First-principles data

compound  symmetry  case  functional  work function [eV]
BaRh2Ga2  I4/mmm  (105) surface  r2SCAN meta-GGA  3.0
ThRu2Si2  I4/mmm  (116) face  r2SCAN+rVV10  4.0
LaTe5  Cmcm  (010) face  r2SCAN+D4  5.5
Ta2PtBe2  P4/mbm  (310) surface  r2SCAN meta-GGA  4.6
Cr2Se3  P-31c  (2-1-12) face  r2SCAN meta-GGA  5.3
ScNb2O6  P21/c  (010) surface  r2SCAN meta-GGA  4.4
Ta2NbB2  P4/mbm  (201) face  r2SCAN meta-GGA  4.3
Bi3InTe4  R-3m  (0001) surface  r2SCAN+rVV10  4.8
BaRh2Si2  P21/c  (110) face  r2SCAN meta-GGA  2.5
BaInSb  Pnma  (011) face  r2SCAN+rVV10  2.5
CaNi5Si2  Immm  (121) face, spin polarisation off  r2SCAN meta-GGA  4.2
Rh3CuAl2  P-3m1  (10-12) face  r2SCAN meta-GGA  4.8